Computed values

r2SCAN predicts that an O atom (bonded to 1 Ga and 2 Zn; 2.68 Å from the defect) at an O vacancy holding two H (charge 0; as two H on metals; the missing O was bonded to 1 Ga and 2 Zn; nearest metals Zn at 1.5 Å, Zn at 2.7 Å, Zn at 2.8 Å, Zn at 3.5 Å and Ga at 3.5 Å) in a-InGaZnO4 (remark: not checked against measurements; a learned potential made the glass; the structure isn't a minimum in HSE06; includes a lasting rearrangement of the glass; with the core hole its sign may differ) has an O 1s binding energy shift without final-state effects, relative to the O average in the defect-free film of -0.55 eV and an initial-state O 1s core-level shift (CLS) from the same atom's binding energy in the pristine structure of -0.17 eV.
r²SCAN+rVV10 gives a Pca2_1 HfO2 (001) slab in vacuum (6 cation layers) (polar axis c, at +3% biaxial strain, bare, faces named by its polarization as cut) (remark: not checked against measurements; the film left that phase as it relaxed, and what it became depends on the search) a bond length averaged over cation layer 1 counting inward from the face toward which the polarization points of 2.076 Å, a bond length averaged over cation layer 2 counting inward from the face toward which the polarization points of 2.125 Å, a bond length averaged over cation layer 3 counting inward from the face toward which the polarization points of 2.130 Å, a bond length averaged over cation layer 4 counting inward from the face toward which the polarization points of 2.130 Å, a bond length averaged over cation layer 5 counting inward from the face toward which the polarization points of 2.125 Å and a bond length averaged over cation layer 6 counting inward from the face toward which the polarization points of 2.076 Å.
ωB97M-V//ωB97X-D3(BJ) gives the gas-phase electron-impact dissociative ionization TeO2(OH) + e⁻ → O⁺ + TeO(OH) + 2e⁻ (remark: not checked against measurements) a thermochemical threshold at 0 K of 16.29 eV.
RPBE ΔSCF on r²SCAN+rVV10 geometries predicts that a surface Mo atom (bonded to 2 O and 10 Mo, and to O of the adsorbate; 1.1 Å below the adsorbate-free surface's top heavy atom) beside intact adsorbed AlMe2(OiPr) on Mo(110)-(2×1) with 0.5 ML of O in threefold hollow sites (coverage 0.89 per nm²) (remark: its lab check passed, but had no case like this; at best metastable, as a reacted form is lower) has a Mo 3d5/2 core-electron binding energy (CEBE) from EF on a scale anchored to one measured line of 228.33 eV and a ΔEB(Mo 3d5/2) relative to the substrate line of 0.43 eV.
r²SCAN+rVV10 gives the band of the Si-H stretch of SiH bonded to three C (4 modes per cell) at the reacting site after the step Si-H* + MoO2Cl2 → Si-MoO2Cl* + HCl on H-passivated 4H-SiC(0001) with one H per top-layer Si atom (1.0 nm² cell) (remark: not checked against measurements; the product may have lower forms) an IR intensity per cell from the dynamic dipole normal to the surface of 25 km/mol.
DD-PBE0 on r²SCAN geometries gives an extra Bi atom in amorphous Al2O3 (charge -1, Fermi level at mid-gap, mean over cells' lowest sites) (remark: not checked against measurements; a learned potential made the glass) a solution energy relative to a free Bi atom of 2.74 eV.
a collision-limit estimate on PBE0-D3(BJ) predicts that the gas-phase reaction La(SH)3 → La(SH)2 + SH (remark: not checked against measurements) has a log10(k∞,max/s⁻¹) at 200 °C of -24.6, a log10(k∞,max/s⁻¹) at 300 °C of -17.1 and a log10(k∞,max/s⁻¹) at 400 °C of -11.9.
r2SCAN predicts that a Zn atom (bonded to 5 O; 3.51 Å from the defect) at an O vacancy holding one H (charge -1; as H on metal; the missing O was bonded to 3 In and 1 Zn; nearest metals Zn at 1.9 Å, In at 2.2 Å, In at 2.2 Å, In at 2.8 Å and Zn at 3.5 Å) in In-Ga-Zn oxide (amorphous, 2:1:1 metal atomic ratio) (remark: such values missed their lab check; a learned potential made the glass; it may ionize in a larger cell; metals trap two of the electrons, and in HSE06 such forms are almost never as stable as charge +1) has a ⁶⁷Zn quadrupolar coupling constant C_Q of -12.2 MHz and an asymmetry ηQ of the quadrupole coupling tensor of 0.45.